Calculated properties

* amorphous In-Ga oxide (In:Ga = 2:1), O atom (bonded to 3 In; 3.14 Å from the defect) at an O vacancy (charge 0; the missing O was bonded to 2 In and 1 Ga; nearest metals In at 1.9 Å, In at 2.1 Å, Ga at 2.2 Å, In at 3.6 Å and In at 3.6 Å): HSE06 on r2SCAN geometries (remark: such values missed their lab check; a learned potential made the glass; it may ionize in a larger cell) electric quadrupole coupling constant C_Q of the O-17 nucleus 6.31 MHz
* amorphous mixed oxide of indium, gallium and zinc in the atomic proportions 1:3:2, O atom (of a hydroxyl; neighbours Zn at 2.04 Å (which has 4 O), Ga at 2.13 Å (6 O), In at 2.47 Å (5 O); H at 0.971 Å; 0.97 Å from the defect) at interstitial H (charge -1; as a hydroxyl; nearest metals Zn at 2.4 Å, Ga at 2.4 Å, In at 2.7 Å, Zn at 2.8 Å and Zn at 2.8 Å): LAK on r2SCAN geometries (remark: such values missed their lab check; a learned potential made the glass; metals trap two of the electrons, and in HSE06 such forms are almost never as stable as charge +1) electric quadrupole coupling constant C_Q of the O-17 nucleus -7.09 MHz, EFG tensor asymmetry 0.42
* amorphous In-Zn-O with In:Zn = 1:5, O atom (bonded to 4 Zn; 3.39 Å from the defect) at an O vacancy (charge 0; the missing O was bonded to 1 In and 3 Zn; nearest metals Zn at 1.7 Å, In at 1.8 Å, Zn at 2.1 Å, Zn at 2.2 Å and Zn at 3.2 Å): LAK on r2SCAN geometries (remark: such values missed their lab check; a learned potential made the glass; includes a lasting rearrangement of the glass) electric quadrupole coupling constant C_Q of the O-17 nucleus 0.99 MHz
* amorphous In-Zn-O with In:Zn = 5:1, O atom (bonded to 4 In; 2.13 Å from the defect) at an O vacancy (charge +2; the missing O was bonded to 4 In; nearest metals In at 2.3 Å, In at 2.7 Å, In at 2.7 Å, In at 2.9 Å and In at 3.5 Å): HSE06 on r2SCAN geometries (remark: such values missed their lab check; a learned potential made the glass; includes a lasting rearrangement of the glass) electric quadrupole coupling constant C_Q of the O-17 nucleus 2.63 MHz